Computed values

Ge3≡Ge• dangling bond near the GeO$_{2}$/Ge(001) interface, 1.5 Å into the Ge from interface 2, total charge 0, reaction: Ge• + HCl → Ge-Cl + H; r2SCAN+rVV10 (remark: one path at one site in one model; an end point may not be fully relaxed; not checked against measurements); reaction energy from separated reactants to separated products 1.56 eV
In-Ga-Zn oxide (amorphous, 3:2:1 metal atomic ratio), In atom (with a share of the trapped electrons; neighbours O at 2.17, 2.24, 2.26, 2.27 and 2.31 Å; nearest metal In at 3.09 Å; 1.74 Å from the defect) at an O vacancy (charge 0; the missing O was bonded to 2 In and 1 Ga; nearest metals In at 1.7 Å, In at 1.9 Å, Ga at 2.6 Å, Ga at 3.1 Å and Ga at 3.4 Å); HSE06 ΔSCF on r2SCAN geometries (remark: not checked against measurements; a learned potential made the glass); core-level In 3d binding-energy shift (relative to its element's mean in the defect-free film) -0.68 eV
rutile GeO$_{2}$, Y replacing Ge, charge 0, spin 1/2, about Cs symmetry, nucleus: Y with 8 O at 2.05 to 3.02 Å, part of the defect, 2.3 Å from the atom with the most spin; DD-PBE0 on HSE06 geometries; net spin on the atom (in its Voronoi cell) -0.005 electrons
amorphous Ga-Zn oxide (Ga:Zn = 2:1), O atom (bonded to 3 Ga and 1 Zn; to 2 Ga and 2 Zn without the defect; 2.22 Å from the defect) at an O vacancy (charge +2; the missing O was bonded to 2 Ga and 2 Zn; nearest metals Ga at 2.1 Å, Ga at 2.3 Å, Zn at 2.4 Å, Zn at 2.7 Å and Ga at 3.6 Å); r2SCAN meta-GGA (remark: such values missed their lab check; a learned potential made the glass); quadrupole coupling C_Q of ¹⁷O 3.04 MHz; field-gradient asymmetry η 0.70
cubic indium aluminum arsenide In$_{3}$AlAs$_{4}$ (P$\bar{4}$3m), Au replacing Al, an ordered alloy, in the growth that favours it most, with chemical potentials relative to the elements of 0 eV for Au and -1.19 eV for Al; r2SCAN+rVV10 with HSE06 band edges (remark: not checked against measurements); formation energy with Fermi level at valence band top (charge -1) 2.12 eV; formation energy with Fermi level at valence band top (charge -2) 2.97 eV
transition state of the gas-phase ligand exchange TaH3Cp2 + AlCl3 → TaH3CpCl + AlCpCl2, singlet path, step 1 of 2; ωB97X-D3(BJ); Ta-C distance (bond that the reaction breaks) 2.48 Å; Ta-C Mayer bond order (bond that the reaction breaks) 1.15; Al-Cl distance (bond that the reaction breaks) 2.15 Å; Al-Cl Mayer bond order (bond that the reaction breaks) 0.94; Ta-Cl distance (bond that the reaction forms) 2.89 Å; Ta-Cl Mayer bond order (bond that the reaction forms) 0.29
Si(111) with one Br bonded to every outermost Si atom, etch step (*Si)3SiBr + Cl(g) → Si-Cl-Si, with the radical bridging the two atoms whose bond has parted (Cl• breaking the Si-Si back bond), 1.15 nm² cell; HSE06-D3(BJ)//r2SCAN+rVV10 (remark: not checked against measurements; its electronic state is in doubt; without the halogen atom's spin-orbit coupling); reaction energy (from the separated reactants to the product) 0.50 eV
aqueous conversion of [Hf(C7H5O2)(OH)3(H2O)2] (distorted pentagonal bipyramidal, singlet, ligand bound by 2 carboxyl O) to [Hf(C7H5O2)(OH)3(H2O)3] (capped octahedral, singlet, ligand bound by 1 carboxyl O), balanced by liquid water; ligand, in any protonation state: benzoate; LC-ωPBE-D3(BJ)/SMD//B3LYP-D4 with no outer waters (remark: not checked against measurements); standard Gibbs energy change at 25 °C 21.1 kJ/mol
short-circuited Ru(0001)/ZrO$_{2}$(111)/Ru(0001) capacitor with a polar Pca2_1 film, 6 cation planes thick, hcp Ru strained to fit the film, abrupt single-domain model, polarization counted from cubic fluorite, polarized from bottom to top, with one O vacancy just under cation plane 6 from the bottom (by its place in the cubic fluorite), on a site that is threefold in the bulk, one per 46 Å², neutral cell; PBEsol with a finer k-mesh on r2SCAN+rVV10 geometries (remark: not checked against measurements); vacancy formation energy (relative to O2 at 0 K, uncorrected) 4.49 eV
amorphous indium-gallium oxide (2:1 In:Ga), In atom (bonded to 6 O; 3.85 Å from the defect) at an O vacancy holding one H (charge +1; as H on metal; the missing O was bonded to 2 In and 2 Ga; nearest metals Ga at 2.0 Å, In at 2.0 Å, In at 2.2 Å, Ga at 2.5 Å and Ga at 3.7 Å); HSE06 on r2SCAN geometries (remark: such values missed their lab check, which had only other elements; a learned potential made the glass); quadrupole coupling C_Q of ¹¹⁵In -160 MHz
short-circuited Mo(110)/Hf$_{0.5}$Zr$_{0.5}$O$_{2}$(001)/Mo(110) capacitor with a polar Pca2_1 film, 8 cation planes thick, ordered alloy, bcc Mo strained to fit the film, abrupt single-domain model, polarization counted from cubic fluorite, with V in place of all the outermost cations and 1/2 O added for each outermost cation at its top interface, polarized toward the top interface; r2SCAN+rVV10 (remark: the same calculation in HSE06 missed its lab check; sensitive to spin); electron barrier (interface that the polarization points away from) 1.68 eV; electron barrier (interface that the polarization points toward) 2.31 eV; hole barrier (interface that the polarization points away from) 2.94 eV; hole barrier (interface that the polarization points toward) 2.32 eV
dissociation of adsorbed HCOOH into adsorbed HCO and adsorbed OH on Ru(0001) bearing 0.6 p-cymene molecules per nm², 1.59 nm² cell, cymene: p-cymene; RPBE//rev-vdW-DF2 (remark: an adsorbed state may be short-lived); reverse activation barrier from the separately adsorbed products 0.76 eV